| Crystal | System | Method | Remark | Reaction energy to the adsorbed products, relative to the separated reactants [eV] |
|---|---|---|---|---|
| amorphous HfO2 with 6.7×10¹⁴ OH/cm² | reaction O-[C3H9Si]* + ZrCp(NMe2)3 → O-Zr(C5H5)(NMe2)2* + [C3H9Si]NMe2 (ZrCp(NMe2)3 = (cyclopentadienyl)tris(dimethylamido)zirconium) at a full inhibitor layer of (dimethylamino)trimethylsilane (bound by SiMe3(NMe2) + H* → SiC3H9* + C2H7N; 2.5 per nm²), 1.19 nm² cell | ωB97M-V//r2SCAN+rVV10 | not checked against measurements; a spectator ligand has slipped on or left its metal; one patch of a glass that a learned potential made | 0.67 |